At the hybrid DFT (HSE06) level, orthorhombic Lu₂NiO₄ (Fmmm, #69) shows a highest spin moment of any atom of 1.627 Bohr magnetons.
At the TM level, chalcopyrite lithium gallium selenide (remark: doubtful: it includes the strain energy of another functional's geometry) shows a formation energy from the elements of -0.91 eV/atom.
According to rSCAN, rhombohedral Lu₆TeO₁₂ (R3̄, #148) (remark: doubtful: it includes the strain energy of another functional's geometry) has a formation energy from the elements of -3.43 eV/atom.
According to DFT (r2SCAN), Cd2MnReO6 (Fm-3m) (remark: doubtful) has a density of electronic states g(E) within roughly 0.2 eV on either side of the Fermi level of 0.433 states/eV per atom, a spin polarization near the Fermi level of -2.81 % and a highest spin moment of any atom of 3.649 Bohr magnetons.